DFT results

We ran r²SCAN, for its lowest face on Ba2LaC10O3 [Pmm2, no. 25] and found that its surface energy γ is 0.24 J/m² and its Φ is 2.88 eV.
We ran r²SCAN, for its lowest face on the Ta-Ni-Bi compound TaNi4Bi [P4/nmm, no. 129] and found that its surface energy γ is 0.12 J/m² and its Φ is 3.85 eV.
When La2ScZrN4 (lanthanum scandium zirconium nitride) [P2/m, no. 10] is calculated with r²SCAN, for its lowest face, the surface energy γ is 0.85 J/m² and the Φ is 1.81 eV.
We ran r²SCAN, for its lowest face on Nb4Ni14PbSb2 (niobium nickel lead antimonide) [I4/mmm, no. 139] and found that its surface energy γ is 0.26 J/m² and its Φ is 4.09 eV.